DFT results

HSE06 on r2SCAN+rVV10 geometries run on free-standing ZrO2 slab (parent phase: monoclinic P21/c, orientation: (100), cation layers: 6), pristine surface, (1×2) cell (remark: not checked against measurements) finished: surface energy γ (mean of both faces) = 1.62 J/m², energy above the bulk monoclinic (P21/c) polymorph = 467.3 meV per cation, abs(E_vac(top face) − E_vac(bottom face)) = 0.00 eV
CCSD(T)//ωB97X-D3(BJ) run on gas-phase ion-pair formation e⁻ + BH2(OiPr) → BH(OiPr)⁺ + H⁻ + e⁻ (remark: not checked against measurements) finished: 0 K thermochemical threshold energy = 9.69 eV
rev-vdW-DF2 run on Al in place of one Co atom 0.2 Å below the Al/Co-terminated CoAl(110) surface (remark: this method missed its lab check on pure metals) finished: formation energy of substitutional Al on the Co site, referenced to solid Al and ferromagnetic solid Co = -0.09 eV, segregation energy E_seg with respect to the same type of site at a depth of 4.1 Å (negative if this site is favoured) = -1.87 eV
HSE06+rVV10 on r2SCAN+rVV10 geometries run on isolated Ru atom on a suspended pristine 1T-PtS2 monolayer (remark: not checked against measurements; may not be converged; a trap on the path costs more to leave; assumes that the spin changes freely) finished: cross-layer diffusion barrier starting at the landing site = 1.65 eV
ωB97M-V//PBE0-D3(BJ) run on gas-phase reaction Se(NMe2)2 → SeH(NMe2) + MeN=CH2 (remark: not checked against measurements) finished: HTS − H_reactants at 298 K, single step = 214.3 kJ mol⁻¹, GTS − G_reactants at 298 K and 1 bar, single step = 210 kJ mol⁻¹, GTS − G_reactants at 500 K and 1 bar, single step = 208 kJ mol⁻¹, GTS − G_reactants at 700 K and 1 bar, single step = 205 kJ mol⁻¹
r2SCAN + one-dimensional multiphonon theory with HSE06 coupling run on diamond cubic Si (Fd-3m), V_Si–Cl_i complex, net magnetization 1 μB (q = +2), 0 μB (q = +1) (remark: may be a broken-symmetry spin state; one charge would lose its carrier to a band; such values missed their lab check badly, and real capture can be far faster) finished: direct non-radiative multiphonon capture cross-section for holes at 300 K, defect initially in charge state +1 = 1.5e-16 cm²
RPBE run on diffusion of the Al vacancy along the (211) twin boundary in θ-CuAl2 (remark: not checked against measurements) finished: migration energy along [01-1] = 0.65 eV, in-plane migration barrier perpendicular to [01-1] = 0.65 eV, migration barrier along the easiest direction, referenced to bulk = 0.13 eV, migration barrier in the easiest direction minus the bulk's, plus the segregation energy = -0.46 eV
ωB97M-V//ωB97X-D3(BJ) run on gas-phase dissociation Ta(tBu)Cl4 → Ta(tBu)Cl3 + Cl (remark: not checked against measurements) finished: D_0 = 3.60 eV
HSE06 ΔSCF on r2SCAN geometries run on 2H-WSe2, Cl_Se–V_Se complex, 2H polytype, at the measured lattice, charge -1, atom: Se with 3 W at 2.53 to 2.60 Å and 1 Cl at 3.20 Å, 3.2 Å from the defect (remark: such values missed their lab check, which had only other elements) finished: Se 3d binding energy shift with respect to the pristine bulk = -0.57 eV
r2SCAN+rVV10 run on bare Ru(0001), bis(cyclopentadienyl)ruthenium adsorbed on a full inhibitor layer of pyridine (bound by pyridine → pyridine*; 2.5 per nm²), less one molecule per cell,, 1.57 nm² cell finished: shortest Ru_mol···Ru_surf contact = 2.53 Å, nearest-neighbor distance from the molecule's H to surface Ru = 1.78 Å, h(Ru) of the precursor above the uppermost heavy atom of the unperturbed layer = -0.1 Å, net Bader charge on the adsorbed molecule = -0.23 e
DFT (r2SCAN) run on polar orthorhombic (Pca21) ZrO2 with Y on 6.25% of the cation sites and compensating vacancies on 1.56% of the O sites, (111) film at 0% biaxial strain, one quasi-random Zr30Y2O63 cell, single domain, axis 1 the long one and 3 along the polarization as counted from fluorite (remark: not checked against measurements) finished: C44 = 80 GPa, C55 = 71 GPa, C66 = 106 GPa
B2GP-PLYP-D3(BJ)//ωB97X-D3(BJ) run on gaseous SnCl3(dmae), name: trichloro(2-dimethylaminoethoxo)tin (remark: not checked against measurements) finished: ionisation energy (vertical) = 10.32 eV, adiabatic ionization energy (rearranged cation) = 8.30 eV, EA_v = 0.44 eV, electron affinity (adiabatic) = 1.75 eV, VDE (anion) = 3.00 eV
ωB97X-D3(BJ) run on gaseous SnO(OH)2⁺, doublet, cation of: dihydroxooxotin finished: net atomic charge of tin in the Hirshfeld scheme = 1.16 e, net Hirshfeld charge on the single-atom oxygen ligand of the central tin = -0.09 e, net charge of each hydroxo group from Hirshfeld population analysis = -0.04 e, Sn Hirshfeld spin population = 0.03, Hirshfeld spin density on the terminal O of the central Sn atom = 0.97, sum of the O and H Hirshfeld spin populations in each hydroxo ligand = 0.00
DFT (LDA) run on wz-GaN with a cation-site La concentration of 25%, single-domain, fully relaxed Ga36La12N48 supercell, one special quasi-random structure (remark: not checked against measurements) finished: C11 = 221 GPa, C12 = 114 GPa, C13 = 105 GPa, C33 = 245 GPa, C44 = 52 GPa
ωB97M-V//r2SCAN+rVV10 run on SiOCH, modeled as methylated amorphous SiO2 with 2.8 Si-CH3 and 1.4 OH per nm², reaction Ru(tmm)(CO)3 → Ru(tmm)(CO)2* + CO (Ru(tmm)(CO)3 = tricarbonyl(trimethylenemethane)ruthenium) at a full inhibitor layer of acetic acid (bound by AcOH + OH* → C2H3O2* + H2O; 0.7 per nm²), A = 1.45 nm² per cell (remark: not checked against measurements; an unconfirmed saddle; one patch of a glass that a learned potential made; the slab may have a lower form) finished: energy of the transition state with respect to the separated reactants = 1.02 eV, Ea from the adsorbed state = 1.58 eV, ETS(inhibited) − ETS(uninhibited), each at its best site = -0.09 eV
PBE0-D3(BJ) on r2SCAN+rVV10 geometries run on amorphous Si28B6P4O75 (BPSG, 3 B : 2 P : 14 Si), one Kr atom, site: one cell's bottleneck, ring: 7 Si, 1 B, 8 O, center to nearest atom of undisturbed glass: 1.66 Å, shortest contact: Kr–B 2.58 Å (remark: not checked against measurements; the glass is a bond-switching model) finished: permeation barrier (highest point on the lowest-barrier path through the glass, relative to the free gas) = 2.43 eV, migration barrier from the lowest-energy site to the highest saddle point on the most favorable path through the glass = 2.69 eV
r2SCAN-D4//ωB97X-D3(BJ) run on the reactant complex of the gas-phase abstraction WF6 + CH3 → WF5 + CH3F, doublet (remark: not checked against measurements; strong spin-orbit coupling is left out) finished: ΔH(298 K) relative to separated reactants = -0.2 kJ mol⁻¹
HSE06-D3(BJ)//r2SCAN+rVV10 run on OH-terminated amorphous TiO2 (4.1 OH nm⁻²), reaction O-H* + Ru(tmm)(CO)3 → O-Ru(CO)3(tmm·H)* (Ru(tmm)(CO)3 = tricarbonyl(trimethylenemethane)ruthenium) at a full inhibitor layer of pyridine (bound by pyridine + H* → C5H6N*; 1.4 per nm²), less one molecule per cell,, A = 1.46 nm² per cell (remark: not checked against measurements; one patch of a glass that a learned potential made) finished: energy of the transition state with respect to the separated reactants = 0.21 eV, Ea from the adsorbed state = 0.99 eV, ETS(inhibited) − ETS(uninhibited), each at its best site = -0.01 eV, ΔE_rxn (separated reactants → adsorbed products) = -0.96 eV
PBEsol + dilute-defect thermodynamics run on CaSi (Cmcm), Ca excess of 0.2 at.% (remark: the same calculation in r2SCAN missed its lab check on diffusion in compounds; a lower path may exist) finished: total effective activation energy Qc for diffusion parallel to the c axis by the Si antisite/vacancy defect pair at 300 °C, sum of formation and migration terms = 7.97 eV, effective diffusion activation energy, interstitial Si, c direction, 300 °C, including formation and migration contributions = 3.85 eV
PBEsol on rescaled r2SCAN geometries (VASP) run on Ge (Fd-3m), antimony on a germanium site at a coherent twin boundary (CTB) on (111), charge q = +1, vs. the same site in the bulk crystal (remark: not checked against measurements) finished: site energy ΔE in a hexagonal (ABA) stacking environment, 1.2 Å from the central plane of the planar defect = -0.053 eV, segregation energy in a cubic-stacked layer 2.1 Å from the fault centre = -0.028 eV
HSE06 on r2SCAN+rVV10 geometries run on antipolar orthorhombic (Pbca) ZrO2 with Cr on 6.25% of the cation sites and compensating vacancies on 1.56% of the O sites, stress-free, one quasi-random Zr30Cr2O63 cell (remark: not checked against measurements) finished: ΔE_HOMO relative to the polar Pca2_1 phase, aligned at the anions = 0.23 eV, ΔEC relative to the polar Pca21 phase (aligned at the anions) = 0.16 eV
ωB97M-V//ωB97X-D3(BJ) run on gaseous ScCl2(SMe2), name: dichloro(dimethyl sulfide)scandium (remark: not checked against measurements) finished: adiabatic ionization energy (AIE) = 6.08 eV
rev-vdW-DF2 run on hydroxylated tetragonal SrTiO3(001), SrO-ended, with 3.3 OH that bridge two Sr and 3.3 lattice OH per nm², band of the O-H stretch of OH bonded to two Sr (4 modes per cell), 1.2 nm² cell (remark: not checked against measurements; the real surface's full reconstruction is left out) finished: absolute IR intensity A per cell (E-field perpendicular to the surface) = 23 km/mol
transition-state theory on optB88-vdW//r2SCAN+rVV10 run on β-Si3N4(0001) with 6.0 OH and 6.0 NH per nm², reaction Hacac → acac* + H* (by O-H scission, opening one of the surface's Si-N bonds; Hacac = acetylacetone (enol)), 1.50 nm² cell, gas at 10 Pa (remark: r2SCAN+rVV10 missed its lab check on sticking probabilities; the product can fall back, so it assumes a further step that takes 1 s; the slab has a lower form; with estimated vibrations) finished: log10 of the net turnover frequency in s⁻¹ at 150 °C, neglecting competing reactions = -22.9, log10 of the net turnover frequency in s⁻¹ at 250 °C, neglecting competing reactions = -21.3, log10 of the net turnover frequency in s⁻¹ at 350 °C, neglecting competing reactions = -20.2, log10 of the net turnover frequency in s⁻¹ at 450 °C, neglecting competing reactions = -19.4